1. K2AgAuO2 (C2/m, #12): PBEsol bulk modulus 15 GPa
2. Pb3H4Br2 (P-3m1): r2SCAN bulk modulus 18 GPa
3. Sc4AgNi2Zn (R-3m, #166): PET-OMat-S (machine-learned potential) bulk modulus 88 GPa
4. V3AlN2 (P63/mmc, #194): PBEsol bulk modulus 223 GPa